Calculated properties

Nb(S₂)(P₂S₆) in Cmce, (001) facet, S termination above 2 S, from the bulk band edges by r²SCAN+rVV10 -> IP 5.61 eV